DFT results

When a regular O atom (as a self-trapping site) near the interface of amorphous HfO2 on amorphous In3GaZn2O8 (2-coordinated site (all Hf) in amorphous HfO$_{2}$, 6.2 Å away from interface 2) is calculated with TASK (remark: one site in one model; one charge is only metastable; the glass itself may hold the carrier; the same calculation in HSE06 missed its lab check), the transition level above valence band of amorphous In3GaZn2O8 (+2/+1) is -0.03 eV, the transition level above valence band of amorphous In3GaZn2O8 (+2/0) is -0.08 eV and the transition level above valence band of amorphous In3GaZn2O8 (+1/0) is -0.13 eV.
We ran hybrid DFT (HSE06) on missing O atom near the interface of amorphous Al$_{2}$O$_{3}$ with amorphous In$_{3}$GaZn$_{2}$O$_{8}$ (a-Al$_{2}$O$_{3}$ side of interface 1, d = 5.2 Å) (remark: one site in one model; one charge is only metastable; this method missed its lab check) and found that its transition level above valence band of amorphous In3GaZn2O8 (+1/0) is 3.16 eV.